DFT results

Q: What does harmonic transition-state theory on r2SCAN+rVV10//rev-vdW-DF2 give for Cu(acac)2* → Cu(CH3C(O)CHC(CH2)O)(acac)* + H* (acac = acetylacetonate) on the Al-terminated θ-CuAl2(001) face with a preadsorbed CH3CH(CH2)CH3 layer of 2.7 per nm² (1.83 nm² cell, acac: acetylacetonate) (remark: the same calculation in rev-vdW-DF2 missed its lab check on clean surfaces' barriers; the surface itself rearranges; the layer rearranges into a higher form than its reference, and a lower one may exist; it may split as it lands; the search may have missed a lower arrangement of the layer; may be too fast, as any rise to the separated fragments isn't counted)?
A: The log₁₀ of the forward rate constant kf (s⁻¹) at 200 °C is 3.7.

Q: What does harmonic transition-state theory on rev-vdW-DF2 give for the dissociation of Ru(CO)4* into Ru(CO)3* and CO* on the Ru(0001) surface precovered with CO at 3.9 nm⁻² (1.02 nm² cell) (remark: this method missed its lab check on clean surfaces' barriers; a ligand is bound by another atom than usual; an adsorbed state may be short-lived; the barrier may be far too high, as the top wasn't joined to the reactant; no saddle, as the path falls straight to the products; may be too fast, as any rise to the separated fragments isn't counted)?
A: The log₁₀ of the forward rate constant kf (s⁻¹) at 200 °C is 9.8, the log₁₀ of the forward rate constant kf (s⁻¹) at 300 °C is 10.5 and the log₁₀ of the forward rate constant kf (s⁻¹) at 400 °C is 11.1.

Task: estimate the harmonic transition-state theory on optB88-vdW//rev-vdW-DF2 result for the reaction Al(MeCp)I2* → AlI2* + (MeCp)* on Al-terminated D023-ZrAl3(110) (remark: the same calculation in rev-vdW-DF2 missed its lab check on barriers).
Answer: log₁₀ of the forward rate constant kf (s⁻¹) at 200 °C 10.9, log₁₀ of the forward rate constant kf (s⁻¹) at 300 °C 11.2, log₁₀ of the forward rate constant kf (s⁻¹) at 400 °C 11.5, log10 of the reverse rate constant in s⁻¹ at 300 °C, per site at unit coverages 9.4 and common logarithm of the reaction probability per molecule striking the surface from the gas at 300 °C 0.0

Task: estimate the harmonic transition-state theory on optB88-vdW//rev-vdW-DF2 result for the reaction Ti(CH3)2Cp2* → Ti(cyclo[CCHCHCHCH])(CH3)2(Cp)* + H* on N/Ti-terminated TiN(100) (remark: the same calculation in rev-vdW-DF2 missed its lab check on barriers).
Answer: log₁₀ of the forward rate constant kf (s⁻¹) at 200 °C 0.8, log₁₀ of the forward rate constant kf (s⁻¹) at 300 °C 2.7, log₁₀ of the forward rate constant kf (s⁻¹) at 400 °C 4.1, log10 of the reverse rate constant in s⁻¹ at 300 °C, per site at unit coverages 5.2 and common logarithm of the reaction probability per molecule striking the surface from the gas at 300 °C -5.7

Q: What does harmonic transition-state theory on r2SCAN+rVV10//rev-vdW-DF2 give for the splitting of surface-bound Mo(NH2)(CO)4 into surface-bound Mo(NH)(CO)4 and one hydrogen adatom on the (001) face of beta-Mo2N terminated by molybdenum and nitrogen (remark: the same calculation in rev-vdW-DF2 missed its lab check on barriers; a ligand is bound by another atom than usual; the barrier may be far too high, as the path may not begin at the reactant's lowest pose)?
A: The log₁₀ of the forward rate constant kf (s⁻¹) at 200 °C is -2.7, the log₁₀ of the forward rate constant kf (s⁻¹) at 300 °C is 0.1 and the log₁₀ of the forward rate constant kf (s⁻¹) at 400 °C is 2.2.

Q: What does harmonic transition-state theory on RPBE//rev-vdW-DF2 give for Al(C2H5)2(ads) → Al(C2H5)(ads) + C2H5(ads) on Ni2Al3(10-11) with Al termination (remark: the saddle has no imaginary mode on a rigid slab)?
A: The log₁₀ of the forward rate constant kf (s⁻¹) at 200 °C is 12.4, the log₁₀ of the forward rate constant kf (s⁻¹) at 300 °C is 12.4, the log₁₀ of the forward rate constant kf (s⁻¹) at 400 °C is 12.4 and the log10 of the reverse rate constant in s⁻¹ at 300 °C, per site at unit coverages is 5.1.

Q: What does harmonic transition-state theory on rev-vdW-DF2 give for decomposition of SiH3CH3* to CH3* + SiH3* on t-MoSi2(112) with Si termination and a precoverage of 6.5 Br/nm² (1.24 nm² cell) (remark: this method missed its lab check on clean surfaces' barriers; the surface itself rearranges; the layer has a lower arrangement that the search missed; the layer rearranges into a higher form than its reference, and a lower one may exist)?
A: The log₁₀ of the forward rate constant kf (s⁻¹) at 200 °C is -14.3, the log₁₀ of the forward rate constant kf (s⁻¹) at 300 °C is -10.0 and the log₁₀ of the forward rate constant kf (s⁻¹) at 400 °C is -6.9.

Q: What does harmonic transition-state theory on optB88-vdW//rev-vdW-DF2 give for the reaction Ir(EtCp)(chd)* + O* → Ir(chd)* + cyclo[C(CH2CH3)(O)CHCHCHCH]* on Ir(111) precovered with 5.0 O per nm² (1.61 nm² cell, chd: 1,3-cyclohexadiene) (remark: the same calculation in rev-vdW-DF2 missed its lab check on clean surfaces' barriers; an adsorbed state may be short-lived; the path may rise further; only an estimate, as no saddle converged; may be too fast, as any rise to the separated fragments isn't counted)?
A: The log10 of the forward rate coefficient in s⁻¹ per surface site at 200 °C, for unit coverages of the reactants is -0.5, the log10 of the forward rate coefficient in s⁻¹ per surface site at 300 °C, for unit coverages of the reactants is 1.6 and the log10 of the forward rate coefficient in s⁻¹ per surface site at 400 °C, for unit coverages of the reactants is 3.1.

Q: What does harmonic transition-state theory on optB88-vdW//rev-vdW-DF2 give for the reaction Si3H8* → SiH3SiH2SiH2* + H* on Co/Si-terminated CoSi(100) precovered with 1.9 (EtCp) per nm² (1.56 nm² cell) (remark: the same calculation in rev-vdW-DF2 missed its lab check on clean surfaces' barriers; it may split as it lands; the barrier may be too low, as DFT didn't follow the whole path)?
A: The log₁₀ of the forward rate constant kf (s⁻¹) at 200 °C is 9.0, the log₁₀ of the forward rate constant kf (s⁻¹) at 300 °C is 9.8 and the log₁₀ of the forward rate constant kf (s⁻¹) at 400 °C is 10.4.

Task: estimate the harmonic transition-state theory on optB88-vdW//rev-vdW-DF2 result for the reaction N2H4* + F* → NH2NH* + HF* on Mo(321) precovered with 10.8 F per nm² (1.11 nm² cell) (remark: the same calculation in rev-vdW-DF2 missed its lab check on clean surfaces' barriers; the layer rearranges into a higher form than its reference, and a lower one may exist).
Answer: log10 of the forward rate coefficient in s⁻¹ per surface site at 200 °C, for unit coverages of the reactants 3.2, log10 of the forward rate coefficient in s⁻¹ per surface site at 300 °C, for unit coverages of the reactants 4.8 and log10 of the forward rate coefficient in s⁻¹ per surface site at 400 °C, for unit coverages of the reactants 5.9

Q: What does harmonic transition-state theory on r2SCAN+rVV10//rev-vdW-DF2 give for CO2* → CO* + O* on Si/Ti-terminated Ti5Si3(0001) (remark: the same calculation in rev-vdW-DF2 missed its lab check on barriers; run without spin, with rev-vdW-DF2's change with spin added; the program warned about an electronic state; the saddle is mainly another motion than the bond's breaking)?
A: The log₁₀ of the forward rate constant kf (s⁻¹) at 200 °C is 7.2, the log₁₀ of the forward rate constant kf (s⁻¹) at 300 °C is 8.1, the log₁₀ of the forward rate constant kf (s⁻¹) at 400 °C is 8.8 and the common logarithm of the reaction probability per molecule striking the surface from the gas at 300 °C is 0.0.

Task: estimate the harmonic transition-state theory on RPBE//rev-vdW-DF2 result for CH2CHCH2* dissociation to CH2CHCH* and H* on the Al/Ir-terminated IrAl(110) surface at a preadsorbed Al coverage of 3.9 nm⁻² (1.02 nm² cell) (remark: the barrier may be too high, as the path starts above the reactants' lowest state).
Answer: log₁₀ of the forward rate constant kf (s⁻¹) at 200 °C 1.2, log₁₀ of the forward rate constant kf (s⁻¹) at 300 °C 3.2, log₁₀ of the forward rate constant kf (s⁻¹) at 400 °C 4.6 and log10 of the reverse rate constant in s⁻¹ at 300 °C, per site at unit coverages 0.4

Task: estimate the harmonic transition-state theory on optB88-vdW//rev-vdW-DF2 result for the loss of one H atom from adsorbed NH2NH to the Pt(111) surface, leaving NH2N* and H* (remark: the same calculation in rev-vdW-DF2 missed its lab check on barriers).
Answer: log₁₀ of the forward rate constant kf (s⁻¹) at 200 °C 0.9, log₁₀ of the forward rate constant kf (s⁻¹) at 300 °C 3.1, log₁₀ of the forward rate constant kf (s⁻¹) at 400 °C 4.7 and log10 of the reverse rate constant in s⁻¹ at 300 °C, per site at unit coverages 1.6

Q: What does harmonic transition-state theory on RPBE//rev-vdW-DF2 give for the reaction AlCpCl2* → AlCl2* + (Cp)* on Al/Rh-terminated RhAl(110) (remark: an adsorbate's ring lies on the surface, and has nearly left its metal)?
A: The log₁₀ of the forward rate constant kf (s⁻¹) at 200 °C is 11.4, the log₁₀ of the forward rate constant kf (s⁻¹) at 300 °C is 11.7 and the log₁₀ of the forward rate constant kf (s⁻¹) at 400 °C is 12.0.

Q: What does harmonic transition-state theory on RPBE//rev-vdW-DF2 give for the reaction TiCpCl3* → TiCpCl2* + Cl* on Al-terminated Al3Ti(110) precovered with 17.1 Al per nm² (1.4 nm² cell) (remark: the path may rise further; only an estimate, as no saddle converged; may be too fast, as any rise to the separated fragments isn't counted)?
A: The log₁₀ of the forward rate constant kf (s⁻¹) at 200 °C is 8.7, the log₁₀ of the forward rate constant kf (s⁻¹) at 300 °C is 9.4, the log₁₀ of the forward rate constant kf (s⁻¹) at 400 °C is 9.8 and the common logarithm of the reaction probability per molecule striking the surface from the gas at 300 °C is -8.2.

Q: What does harmonic transition-state theory on rev-vdW-DF2 give for the reaction Ni(cyclo[C(CHCH3)CHCHCHCH])(EtCp)* → Ni(EtCp)* + cyclo[C(CHCH3)CHCHCHCH]* on Al/Ni-terminated NiAl(110) (remark: this method missed its lab check on barriers; an adsorbate's ring lies on the surface, and has nearly left its metal; no saddle, as the path falls straight to the products)?
A: The log₁₀ of the forward rate constant kf (s⁻¹) at 200 °C is 11.2, the log₁₀ of the forward rate constant kf (s⁻¹) at 300 °C is 11.5 and the log₁₀ of the forward rate constant kf (s⁻¹) at 400 °C is 11.8.

Q: What does harmonic transition-state theory on RPBE//rev-vdW-DF2 give for SiI3N(CH3)2* scission to SiI2N(CH3)2* + I* on Si-terminated ZrSi2 (021) (axis convention c < a < b) (remark: the reactant is unbound in this method, so this means little)?
A: The log₁₀ of the forward rate constant kf (s⁻¹) at 200 °C is 11.9, the log₁₀ of the forward rate constant kf (s⁻¹) at 300 °C is 12.0 and the log₁₀ of the forward rate constant kf (s⁻¹) at 400 °C is 12.0.

Task: estimate the harmonic transition-state theory on rev-vdW-DF2 result for the reaction Ni(EtCp)2* → Ni(EtCp)* + (EtCp)* on Ni/Si-terminated NiSi(111) precovered with 3.9 I per nm² (1.54 nm² cell) (remark: this method missed its lab check on clean surfaces' barriers; the barrier may be too high, as the path starts above the reactants' lowest state; may be too fast, as any rise to the separated fragments isn't counted).
Answer: log₁₀ of the forward rate constant kf (s⁻¹) at 200 °C -2.5, log₁₀ of the forward rate constant kf (s⁻¹) at 300 °C 0.1 and log₁₀ of the forward rate constant kf (s⁻¹) at 400 °C 2.0

Q: What does harmonic transition-state theory on rev-vdW-DF2 give for the reaction N2H4* → 2 NH2* on Rh(211) precovered with 9.4 NH per nm² (1.07 nm² cell) (remark: this method missed its lab check on clean surfaces' barriers; the barrier may be too high, as the path starts above the reactants' lowest state; the layer rearranges into a higher form than its reference, and a lower one may exist)?
A: The log₁₀ of the forward rate constant kf (s⁻¹) at 200 °C is 4.2, the log₁₀ of the forward rate constant kf (s⁻¹) at 300 °C is 5.7, the log₁₀ of the forward rate constant kf (s⁻¹) at 400 °C is 6.7 and the log10 of the reverse rate constant in s⁻¹ at 300 °C, per site at unit coverages is -6.1.

Q: What does harmonic transition-state theory on RPBE//rev-vdW-DF2 give for the reaction Co(iPr-amd)2* → Co(CH3CH(CH3)NC(CH2)NCH(CH3)CH3)(iPr-amd)* + H* on Co/Si-terminated CoSi2(110) (iPr-amd: N,N'-diisopropylacetamidinate) (remark: may be bound too weakly, as this method favours another spin; the barrier may be far too high, as the path may not begin at the reactant's lowest pose; the reactant is unbound in this method, so this means little)?
A: The log₁₀ of the forward rate constant kf (s⁻¹) at 200 °C is 4.5, the log₁₀ of the forward rate constant kf (s⁻¹) at 300 °C is 5.8 and the log₁₀ of the forward rate constant kf (s⁻¹) at 400 °C is 6.7.

Task: estimate the harmonic transition-state theory on optB88-vdW//rev-vdW-DF2 result for CHCNH* dissociating to CHCN* + H* on Al/Cu-terminated η2-CuAl(001) (b < c < a) (remark: the same calculation in rev-vdW-DF2 missed its lab check on barriers).
Answer: log₁₀ of the forward rate constant kf (s⁻¹) at 200 °C 6.8, log₁₀ of the forward rate constant kf (s⁻¹) at 300 °C 7.8, log₁₀ of the forward rate constant kf (s⁻¹) at 400 °C 8.6 and log10 of the reverse rate constant in s⁻¹ at 300 °C, per site at unit coverages 2.5

Q: What does harmonic transition-state theory on rev-vdW-DF2 give for the reaction Al(CH3)* → Al* + CH3* on Al-terminated Al3Ta(110) precovered with 17.2 Al per nm² (1.4 nm² cell) (remark: this method missed its lab check on clean surfaces' barriers; the saddle has no imaginary mode on a rigid slab)?
A: The log₁₀ of the forward rate constant kf (s⁻¹) at 200 °C is 3.6, the log₁₀ of the forward rate constant kf (s⁻¹) at 300 °C is 5.0 and the log₁₀ of the forward rate constant kf (s⁻¹) at 400 °C is 5.9.

Task: estimate the harmonic transition-state theory on RPBE//rev-vdW-DF2 result for the elementary step Al(CH3)2Cl* → Al(CH3)Cl* + CH3* on CoAl(110) (Al/Co termination) precovered with 3.3 PF3 per nm² (0.91 nm² cell) (remark: an adsorbate has partly split; may be too fast, as any rise to the separated fragments isn't counted; the reactant is unbound in this method, so this means little).
Answer: log₁₀ of the forward rate constant kf (s⁻¹) at 200 °C 10.4, log₁₀ of the forward rate constant kf (s⁻¹) at 300 °C 10.7 and log₁₀ of the forward rate constant kf (s⁻¹) at 400 °C 10.9

Task: estimate the harmonic transition-state theory on rev-vdW-DF2 result for the bond scission step c-[C(CH3)(SiH2)CHCHCHCH]* → c-[C(CH3)(SiH)CHCHCHCH]* + H* on the Sc/Si termination of ScSi(010) (lattice constants c < a < b) (remark: this method missed its lab check on barriers).
Answer: log₁₀ of the forward rate constant kf (s⁻¹) at 200 °C 8.4, log₁₀ of the forward rate constant kf (s⁻¹) at 300 °C 9.3, log₁₀ of the forward rate constant kf (s⁻¹) at 400 °C 9.9 and log10 of the reverse rate constant in s⁻¹ at 300 °C, per site at unit coverages 7.8

Task: estimate the harmonic transition-state theory on RPBE//rev-vdW-DF2 result for Hf(NH2)Br3(ad) → Hf(HBr)(NH)Br2(ad) on HfN(100) (Hf/N-terminated).
Answer: log₁₀ of the forward rate constant kf (s⁻¹) at 200 °C -13.8, log₁₀ of the forward rate constant kf (s⁻¹) at 300 °C -8.9, log₁₀ of the forward rate constant kf (s⁻¹) at 400 °C -5.4 and base-10 logarithm of the reverse reaction rate constant in s⁻¹ at 300 °C 13.1

Task: estimate the harmonic transition-state theory on r2SCAN+rVV10//rev-vdW-DF2 result for the reaction Ti(N(CH3)2)2Cl2* → Ti(CH3NCH2)(N(CH3)2)Cl2* + H* on Si/Ti-terminated C54-TiSi2(131) (axes a < b < c) (remark: the same calculation in rev-vdW-DF2 missed its lab check on barriers; the barrier may be too low, as DFT didn't follow the whole path; it probably has a faster way to split).
Answer: log₁₀ of the forward rate constant kf (s⁻¹) at 200 °C 3.3, log₁₀ of the forward rate constant kf (s⁻¹) at 300 °C 5.2, log₁₀ of the forward rate constant kf (s⁻¹) at 400 °C 6.5, log10 of the reverse rate constant in s⁻¹ at 300 °C, per site at unit coverages 3.6 and common logarithm of the reaction probability per molecule striking the surface from the gas at 300 °C 0.0

Task: estimate the harmonic transition-state theory on optB88-vdW//rev-vdW-DF2 result for the elementary step RuCl4(ads) → RuCl3(ads) + Cl(ads) on CsCl-structured RuSi(110) terminated by both Ru and Si, at CH3 precoverage of 7.2 nm⁻² (0.97 nm² cell) (remark: the same calculation in rev-vdW-DF2 missed its lab check on clean surfaces' barriers; the surface itself rearranges; the layer rearranges into a higher form than its reference, and a lower one may exist; the saddle has no imaginary mode on a rigid slab; may be too fast, as any rise to the separated fragments isn't counted).
Answer: log₁₀ of the forward rate constant kf (s⁻¹) at 200 °C 3.8, log₁₀ of the forward rate constant kf (s⁻¹) at 300 °C 5.3 and log₁₀ of the forward rate constant kf (s⁻¹) at 400 °C 6.4

Task: estimate the harmonic transition-state theory on RPBE//rev-vdW-DF2 result for scission of surface-bound W(CO)3 into surface-bound W(CO)2 and CO on W(110) (remark: only an estimate, as no saddle converged).
Answer: log₁₀ of the forward rate constant kf (s⁻¹) at 200 °C 8.8, log₁₀ of the forward rate constant kf (s⁻¹) at 300 °C 9.5, log₁₀ of the forward rate constant kf (s⁻¹) at 400 °C 10.1 and log10 of the reverse rate constant in s⁻¹ at 300 °C, per site at unit coverages 7.3

Task: estimate the harmonic transition-state theory on r2SCAN+rVV10//rev-vdW-DF2 result for the reaction Si2H6* → 2 SiH3* on Ni-terminated δ-Ni2Si(100) (axes b < a < c) precovered with 2.9 PF3 per nm² (1.05 nm² cell) (remark: the same calculation in rev-vdW-DF2 missed its lab check on clean surfaces' barriers; the layer rearranges into a higher form than its reference, and a lower one may exist; it may split as it lands; the barrier may be too high, as the path starts above the reactants' lowest state; the saddle has no imaginary mode on a rigid slab; the barrier may be too low, as DFT didn't follow the whole path; an earlier saddle may be higher).
Answer: log₁₀ of the forward rate constant kf (s⁻¹) at 200 °C 3.2, log₁₀ of the forward rate constant kf (s⁻¹) at 300 °C 4.9 and log₁₀ of the forward rate constant kf (s⁻¹) at 400 °C 6.1

Q: What does harmonic transition-state theory on r2SCAN+rVV10//rev-vdW-DF2 give for the reaction SiCl4* → SiCl3* + Cl* on Si-terminated PtSi(011) (axes b < a < c) precovered with 10.1 Pt per nm² (1.58 nm² cell) (remark: the same calculation in rev-vdW-DF2 missed its lab check on clean surfaces' barriers)?
A: The log₁₀ of the forward rate constant kf (s⁻¹) at 200 °C is 9.9, the log₁₀ of the forward rate constant kf (s⁻¹) at 300 °C is 10.3, the log₁₀ of the forward rate constant kf (s⁻¹) at 400 °C is 10.6 and the common logarithm of the reaction probability per molecule striking the surface from the gas at 300 °C is 0.0.

Task: estimate the harmonic transition-state theory on RPBE//rev-vdW-DF2 result for *CH2CHCH2O + *O → *CH2CHCHO + *OH on Ni(111).
Answer: log10 of the forward rate coefficient in s⁻¹ per surface site at 200 °C, for unit coverages of the reactants 1.6, log10 of the forward rate coefficient in s⁻¹ per surface site at 300 °C, for unit coverages of the reactants 3.6, log10 of the forward rate coefficient in s⁻¹ per surface site at 400 °C, for unit coverages of the reactants 5.1 and log10 of the reverse rate constant in s⁻¹ at 300 °C, per site at unit coverages 1.2

Task: estimate the harmonic transition-state theory on optB88-vdW//rev-vdW-DF2 result for the fragmentation of surface-bound AlH(CH3)2 into surface-bound AlH(CH3) and CH3 on aluminum-terminated RuAl(100) with 14.9 predeposited aluminum atoms per square nanometer (1.07 nm² cell) (remark: the same calculation in rev-vdW-DF2 missed its lab check on clean surfaces' barriers; the barrier may be too high, as the path starts above the reactants' lowest state; the layer is metastable; further bonds break past the saddle).
Answer: log₁₀ of the forward rate constant kf (s⁻¹) at 200 °C 6.1, log₁₀ of the forward rate constant kf (s⁻¹) at 300 °C 7.1, log₁₀ of the forward rate constant kf (s⁻¹) at 400 °C 7.8, log10 of the reverse rate constant in s⁻¹ at 300 °C, per site at unit coverages 6.8 and common logarithm of the reaction probability per molecule striking the surface from the gas at 300 °C 0.0